With r2SCAN+U, we obtain for Rb3FeF6 (space group Fm-3m) (remark: the magnetic order is undecided) a largest atomic magnetic moment of 4.09 Bohr magnetons, a saturation magnetization of 0.31 T and a ferromagnetic stabilization energy relative to the lowest competing magnetic order of 0.0 meV per magnetic atom.

Calculations on CsFeSiO4 (space group P63) with PBE yield a largest atomic magnetic moment of 3.57 Bohr magnetons, a saturation magnetization of 0.00 T and a ferromagnetic stabilization energy relative to the lowest competing magnetic order of -33 meV per magnetic atom.

With r2SCAN, we obtain for CsRu2O5F (space group I41md) a largest atomic magnetic moment of 1.17 Bohr magnetons, a saturation magnetization of 0.00 T and a ferromagnetic stabilization energy relative to the lowest competing magnetic order of -192 meV per magnetic atom.

Calculations on scheelite-type EuMoO4 with PBE yield a largest atomic magnetic moment of 6.54 Bohr magnetons, a saturation magnetization of 0.95 T, a magnitude of the spin polarization at the Fermi level of 100 % and a ferromagnetic stabilization energy relative to the lowest competing magnetic order of 7 meV per magnetic atom.